Computed values

LaYTe6 in Amm2 by LDA -> computed band gap E_g 0.0 eV
NaAlTe2 in I4/mcm by PBE -> computed direct band gap 1.224 eV
VBrCl in Cm, -1% uniaxial strain along [100] by MACE-MPA-0+D3(BJ) (machine-learned potential) -> average volume per atom 23 Å³/atom
Rb5PBr2 in P4/mmm by PET-MAD-S 1.6+D3(BJ) (machine-learned potential) -> elastic constant C44 6.39 GPa
CdZn5S3Se3 in Cm by PET-OMat-S (machine-learned potential) -> formation energy per atom -0.7 eV per atom
ordered InP0.5As0.5 in P-4m2, at 2 GPa by PBEsol -> lowest zone-center optical phonon frequency (negative if imaginary) 51.51 1/cm
Co5Pd3 in C2/m, -4.5% uniaxial strain along [010] by PBEsol -> magnetization M 1.2 μ_B/atom
YCrO3 in Pnma, spins ferromagnetic by AM05 -> magnetization M 0.6 μ_B/atom
ordered Ta0.8Nb0.2C in I4/mmm by PW91 -> density of electronic states g(E) within roughly 0.2 eV on either side of the Fermi level 0.324 states/eV per atom
ordered AlP0.5As0.5 in P-4m2, +2% uniaxial strain along [110] by r²SCAN+rVV10 -> average volume per atom 22 Å³/atom
BaSrZr2O6 in Fm-3m, +0.8% biaxial strain in the (111) plane by PBEsol -> length of lattice vector a 8.353 angstrom, theoretical density 5.737 g/cm³, mean nearest-neighbour (NN) spacing 2.258 angstrom, minimum first-shell distance around Ba 2.939 angstrom, maximum distance from Ba to its first-shell neighbors 2.967 angstrom, strain component in the direction normal to (111) -0.630 %
W3Ta5 in P2/m by r2SCAN -> theoretical density 17.58 g/cm³, mean nearest-neighbour (NN) spacing 2.759 angstrom, length of lattice vector a 5.412 angstrom, unit cell dimension b 4.576 angstrom, unit-cell parameter c 5.640 angstrom, β (conventional cell) 100.1 °
ordered HgSe0.5Te0.5 in R3m, at 3 GPa by PBEsol -> length of lattice vector a 4.395 angstrom, unit-cell parameter c 21.54 angstrom, theoretical density 8.402 g/cm³, mean nearest-neighbour (NN) spacing 2.651 angstrom, minimum first-shell distance around Hg 2.606 angstrom, maximum distance from Hg to its first-shell neighbors 2.768 angstrom
Ti6AlSiC4 in P-6m2 by PBEsol -> density of electronic states g(E) within roughly 0.4 eV on either side of the Fermi level 0.307 states/eV per atom
Pt3PdGeSi3 in Pm, +4.5% biaxial strain in the (100) plane by PBEsol -> average volume per atom 16 Å³/atom
ordered WSe1.5Te0.5 in P3m1 by PBE -> computed band gap E_g 0.9 eV